Formula & System & Method & Remark & Closest H···O hydrogen-bonding contact, surface O-H as donor [Å] & Maximum change in C–O bond length upon adsorption [Å] & Maximum change in O–H bond length upon adsorption [Å] & Largest C-C bond length change, adsorbed minus free molecule [Å] \\
\hline
acetic acid adsorbed on amorphous SiO2 with 4.1 OH per nm² & associative (non-dissociative) adsorption at 0.69 nm⁻² & r²SCAN+rVV10 & one small patch, and a learned potential made the glass; the surface is metastable, as it has a lower form & 1.74 & -0.032 & 0.018 & -0.008 \\